DFT results

| crystal | space group | functional | polycrystalline longitudinal sound velocity [km/s] | S-wave velocity of the polycrystalline material [km/s] | θD from the mean sound velocity [K] |
|---|---|---|---|---|---|
| LiNi2 | Fd-3m | SevenNet-0 (machine-learned potential) | 6.093 | 2.913 | 427.0 |